K2SrCdSb2 (P-4m2); GGA-PBEsol; incompressibility 21 GPa
rock-salt ZnS (Fm-3m); GGA-PBEsol; incompressibility 101 GPa [expt.: bulk modulus = 103.6 GPa (6-coordinate, high-pressure phase)]
CO2 (P42/mnm); rVV10; incompressibility 10 GPa [expt.: CO2 (I, Pa-3): bulk modulus = 6 GPa (high-pressure phase, zero-pressure value)]
Ti2Pd2GeSi (Pmc21); GGA-PBEsol; incompressibility 175 GPa
Au2AlGaO4 (R-3m); GGA-PBEsol; incompressibility 183 GPa
Mn4ZrFe5 (P4/mmm), at 6 gigapascals; r²SCAN; incompressibility 31 GPa
BAl2N2As (P3m1); GGA-PBEsol; incompressibility 168 GPa
Nb8CuNi3In12 (R-3m); PET-OMat-S (machine-learned potential); incompressibility 123 GPa